[DD-PBE0 on HSE06 geometries] wurtzite AlN, Ti-Si pair (Ti_Al–Si_Al), charge 0, spin 1, about C1 symmetry, nucleus: Al with 4 N at 1.83 to 1.97 Å, 3.14 Å from the atom with the most spin: ²⁷Al quadrupolar coupling constant = 6.29 MHz, net spin within the atom's Voronoi cell = 0.006 electrons
[r²SCAN on HSE06 geometries] α-Al2O3, F-Cl pair (F_O–Cl_O), charge +1, spin 1/2, about C1 symmetry, nucleus: Al with 4 O at 1.77 to 2.01 Å and 1 Cl at 2.18 Å, 2.56 Å from the atom with the most spin (remark: this charge is never the stable one; the sign means little, as η is near 1): ²⁷Al quadrupolar coupling constant = -6.24 MHz